First-principles data

compound; symmetry; case; lab value; functional; remark; net magnetization [μB/atom]
Ba2CuTeO6; I4/mmm; -; -; PBEsol; -; 0.1
tetragonal W3Fe5 intermetallic; P4/mmm; at 3 GPa; -; PBEsol+SOC; -; 1.2
monoclinic FePtNi10 intermetallic; C2/m; -0.8% uniaxial deformation along [010]; -; r2SCAN+rVV10; -; 0.9
tetragonal LaCoZnGa2 intermetallic; I-4m2; -; -; HSE06; -; 0.4
MnNi3; R-3m; -; MnNi3 (phase not stated): saturation moment per atom = 1.02 μB; HSE06; -; 1.5
AgCu2AlO4; I-42m; -; -; PBEsol+SOC; -; 0.2
monoclinic Fe2Pd3Ni intermetallic; C2/m; -; -; rVV10; -; 1.3
tetragonal V5Fe intermetallic; P4/mmm; at the lattice parameters of Ta5Fe; -; MS2; doubtful; 0.4